DFT results

Task: estimate the PET-MAD-S 1.6 (machine-learned potential) result for tetragonal Rb2NbSeCl5 [I4mm] (at 6 GPa).
Answer: average volume per atom 23.7 Å^3/atom

Q: What does LDA give for tetragonal Cs2AgI [P4/mmm]?
A: The orientationally averaged effective hole mass (harmonic average) is 0.393 m₀.

Task: estimate the RS-DDH result for KRbMg3GeP4 [P2] (+1.2% uniaxial strain along [001]).
Answer: theoretical minimum direct band gap 2.271 eV

Q: What does LDA give for tetragonal LuScTa2O8 [I-4m2]?
A: The electron effective mass m* is 1.10 m₀.